First-principles data

TaMo (space group Pm-3m)
functional: r2SCAN
bulk resistivity at room temperature: 4.7 μΩ-cm

AlScN2 (space group R-3m)
functional: PBE
CBM effective mass: 0.37 m₀

tetragonal platinum monosulfide, -3% biaxial (001) strain at constant perpendicular cell length
functional: PBEsol
strain-induced change in total energy: 32.22 meV atom⁻¹
direction-averaged in-plane stress σip (positive for tension): -9.509 GPa

AlGa2Sb3 (space group I-4m2)
functional: HSE06@PBE
calculated smallest direct gap: 1.024 eV

antiperovskite PbSr3O
functional: LAK
ΔHf: -1.61 eV/atom

MoTi2 (space group P-3m1), lattice fixed to that of W2Mo
functional: PBEsol
e-ph resistivity at 300 K (I ∥ ab): 54.27 μΩ-cm
c-axis electron-phonon resistivity at 300 K: 27.74 μΩ-cm
λ: 0.966
electronic mean free path at T = 300 K: 2.099 nm

ZnO (space group F-43m), -1.2% uniaxial strain along [110]
functional: PBEsol
calculated density: 5.754 g/cm³
avg. NN distance rNN: 1.968 angstrom
shortest O–neighbor distance in the first coordination shell: 1.968 angstrom
maximum first-shell bond length around oxygen: 1.969 angstrom
⟨ε⊥⟩: 0.448 %
experiment: unstrained ZnO (P63mc): density 5.6 g/cm³ (pigment)

B2 CoAl (space group Pm-3m)
functional: PBE
density of states within about 0.2 eV of the Fermi energy: 0.429 states/eV per atom

PtCu (space group P4/mmm)
functional: PBEsol
calculated density: 16.18 g/cm³
avg. NN distance rNN: 2.625 angstrom
mean interatomic distance between platinum and its 12 nearest neighbouring atoms: 2.661 angstrom
mean interatomic distance between copper and its 12 nearest neighbouring atoms: 2.661 angstrom
experiment: PtCu (hongshiite, R-3m): density 15.75 g/cm³

IrLaSi3 (space group I4mm)
functional: PBEsol
(ρλ)_c: 18.67 10⁻¹⁶ Ω m²

iridium dioxide (space group P42/mnm), pressure: 4.5 GPa
functional: PBEsol
density of states within about 0.2 eV of the Fermi energy: 0.456 states/eV per atom
ħω_p (directional average): 4.019 eV
ħω_p,ab: 4.337 eV
c-axis Drude plasma frequency: 3.292 eV
ρ × λ (directional average): 11.69 10⁻¹⁶ Ω m²
ρ0λ within the basal plane: 10.45 10⁻¹⁶ Ω m²

LiNaBr2 (space group P4/mmm)
functional: PBEsol
cell volume per atom: 23.2 Å^3/atom